DFT results

Calculations on Mo3Ag intermetallic (No. 223) with PET-OMat-S (machine-learned potential) yield an E_f of 0.4 eV atom⁻¹.